Computed values

r2SCAN+rVV10 predicts that a shorted MIM structure with iridium-terminated IrAl(001) plates and a (001)-oriented P4mm KNbO3 insulator (film: 17 cation layers, termination: NbO2, electrodes: IrAl (CsCl prototype) strained to the film, model: abrupt single-domain, layer order: interface to interface in the direction of P) (remark: not checked against measurements; the electrode is strained by up to 6.1%) has a layer-resolved density of states at EF for cation layer 7 of 0.0097 per eV per cation, a layer-resolved density of states at EF for cation layer 8 of 0.00043 per eV per cation, a layer-resolved density of states at EF for cation layer 9 of 0.049 per eV per cation, a layer-resolved density of states at EF for cation layer 10 of 0.0014 per eV per cation, a layer-resolved density of states at EF for cation layer 11 of 0.14 per eV per cation and a layer-resolved density of states at EF for cation layer 12 of 0.0030 per eV per cation.

r2SCAN+rVV10 predicts that a shorted capacitor of wurtzite Al0.67Sc0.33N (0001) between Al(001) electrodes (8 cation planes thick, ordered alloy with zigzag chains of the rarer cation, fcc Al strained to fit the film, abrupt single-domain model, planes counted from the interface that the polarization points away from) (remark: not checked against measurements; an electrode reconstructed) has a layer-resolved density of states at EF for cation layer 7 of 0.0057 per eV per cation and a layer-resolved density of states at EF for cation layer 8 of 0.046 per eV per cation.

r2SCAN+rVV10 predicts that a shorted parallel-plate capacitor made of (0001)-oriented WZ Al0.67Sc0.33N and (111)-oriented, titanium-terminated TiN electrodes (8 cation planes thick, ordered alloy with zigzag chains of the rarer cation, at +1% biaxial strain, rock-salt TiN strained to fit the film, abrupt single-domain model, planes counted from the interface that the polarization points away from) (remark: not checked against measurements) has a layer-resolved density of states at EF for cation layer 7 of 0.0063 per eV per cation and a layer-resolved density of states at EF for cation layer 8 of 0.020 per eV per cation.

r2SCAN+rVV10 predicts that a shorted MIM capacitor with a wurtzite AlN(0001) dielectric and Al(111) electrodes (10 cation layers, mismatch taken up by straining the fcc Al, abrupt interfaces, no domain walls, layers counted from the electrode the polarization points away from) (remark: not checked against measurements; an electrode reconstructed) has a layer-resolved density of states at EF for cation layer 7 of 3.8e-05 per eV per cation, a layer-resolved density of states at EF for cation layer 8 of 0.00033 per eV per cation, a layer-resolved density of states at EF for cation layer 9 of 0.0042 per eV per cation and a layer-resolved density of states at EF for cation layer 10 of 0.032 per eV per cation.

r2SCAN+rVV10 predicts that a tetragonal P4mm KNbO3(001) ferroelectric capacitor with Rh(001) electrodes under short-circuit boundary conditions (17 cation planes thick, ending in KO, fcc Rh strained to fit the film, abrupt single-domain model, planes counted from the interface that the polarization points away from) (remark: not checked against measurements) has a layer-resolved density of states at EF for cation layer 7 of 2.2e-06 per eV per cation, a layer-resolved density of states at EF for cation layer 8 of 2.2e-05 per eV per cation, a layer-resolved density of states at EF for cation layer 9 of 4e-07 per eV per cation, a layer-resolved density of states at EF for cation layer 10 of 3.5e-05 per eV per cation, a layer-resolved density of states at EF for cation layer 11 of 1.5e-06 per eV per cation and a layer-resolved density of states at EF for cation layer 12 of 0.00035 per eV per cation.

r2SCAN+rVV10 predicts that a shorted capacitor of wurtzite Al0.67Sc0.33N (0001) between Pt(111) electrodes (8 cation planes thick, ordered alloy with zigzag chains of the rarer cation, fcc Pt strained to fit the film, abrupt single-domain model, with 1/3 H added for each outermost cation at its top interface, polarized away from the top interface, planes counted from the interface that the polarization points away from) (remark: not checked against measurements) has a layer-resolved density of states at EF for cation layer 7 of 0.0097 per eV per cation and a layer-resolved density of states at EF for cation layer 8 of 0.017 per eV per cation.

r2SCAN+rVV10 predicts that a shorted capacitor of polar (Pca21) Hf0.5Zr0.5O2 (001) between Mo(110) electrodes (8 cation planes thick, ordered alloy, bcc Mo strained to fit the film, single domain, polarization counted from cubic fluorite, with Si in place of all the outermost cations at its top interface, polarized away from the top interface, planes counted from the interface that the polarization points away from) (remark: not checked against measurements) has a layer-resolved density of states at EF for cation layer 7 of 0.0078 per eV per cation and a layer-resolved density of states at EF for cation layer 8 of 0.15 per eV per cation.

r2SCAN+rVV10 predicts that a tetragonal P4mm BaTiO3(001) ferroelectric capacitor with Al(001) electrodes under short-circuit boundary conditions (17 cation planes thick, ending in TiO2, fcc Al strained to fit the film, abrupt single-domain model, planes counted from the interface that the polarization points away from) (remark: not checked against measurements) has a layer-resolved density of states at EF for cation layer 7 of 0.20 per eV per cation, a layer-resolved density of states at EF for cation layer 8 of 0.0028 per eV per cation, a layer-resolved density of states at EF for cation layer 9 of 0.24 per eV per cation, a layer-resolved density of states at EF for cation layer 10 of 0.0037 per eV per cation, a layer-resolved density of states at EF for cation layer 11 of 0.35 per eV per cation and a layer-resolved density of states at EF for cation layer 12 of 0.0054 per eV per cation.

r2SCAN+rVV10 gives a P4mm PbTiO3(001) ferroelectric capacitor with SrO-terminated SrMoO3(001) top and bottom electrodes in short circuit (17 cation planes thick, ending in TiO2, cubic perovskite SrMoO3 strained to fit the film, abrupt single-domain model, planes counted from the interface that the polarization points away from) (remark: not checked against measurements) a layer-resolved density of states at EF for cation layer 7 of 0.00069 per eV per cation, a layer-resolved density of states at EF for cation layer 8 of 0.00042 per eV per cation, a layer-resolved density of states at EF for cation layer 9 of 0.035 per eV per cation, a layer-resolved density of states at EF for cation layer 10 of 0.0022 per eV per cation, a layer-resolved density of states at EF for cation layer 11 of 0.27 per eV per cation and a layer-resolved density of states at EF for cation layer 12 of 0.0050 per eV per cation.

r2SCAN+rVV10 predicts that a shorted Hf0.5Zr0.5O2-based FeCAP (Pca21 phase, (001) orientation) with MoSi2(001) electrodes terminated by silicon (8 cation planes thick, ordered alloy, tetragonal MoSi2 strained to fit the film, abrupt single-domain model, polarization counted from cubic fluorite, polarized from bottom to top, with one O moved from the film's outermost layer into the electrode at the bottom interface, one per 53 Å², neutral cell, planes counted from the interface that the polarization points away from) (remark: not checked against measurements) has a layer-resolved density of states at EF for cation layer 7 of 0.0085 per eV per cation and a layer-resolved density of states at EF for cation layer 8 of 0.11 per eV per cation.

r2SCAN+rVV10 predicts that a shorted MIM structure with TiN(001) plates and a (001)-oriented P4mm BaTiO3 insulator (17 cation planes thick, ending in BaO, rock-salt TiN strained to fit the film, abrupt single-domain model, planes counted from the interface that the polarization points away from) (remark: not checked against measurements; the electrode is strained by up to 6.1%) has a layer-resolved density of states at EF for cation layer 7 of 0.0038 per eV per cation, a layer-resolved density of states at EF for cation layer 8 of 0.25 per eV per cation, a layer-resolved density of states at EF for cation layer 9 of 0.0029 per eV per cation, a layer-resolved density of states at EF for cation layer 10 of 0.22 per eV per cation, a layer-resolved density of states at EF for cation layer 11 of 0.0028 per eV per cation and a layer-resolved density of states at EF for cation layer 12 of 0.22 per eV per cation.

r2SCAN+rVV10 gives a tetragonal P4mm KNbO3(001) ferroelectric capacitor with Al(001) electrodes under short-circuit boundary conditions (17 cation planes thick, ending in KO, fcc Al strained to fit the film, abrupt single-domain model, planes counted from the interface that the polarization points away from) (remark: not checked against measurements; an electrode reconstructed) a layer-resolved density of states at EF for cation layer 7 of 0.0020 per eV per cation, a layer-resolved density of states at EF for cation layer 8 of 0.23 per eV per cation, a layer-resolved density of states at EF for cation layer 9 of 0.0047 per eV per cation, a layer-resolved density of states at EF for cation layer 10 of 0.49 per eV per cation, a layer-resolved density of states at EF for cation layer 11 of 0.0086 per eV per cation and a layer-resolved density of states at EF for cation layer 12 of 0.75 per eV per cation.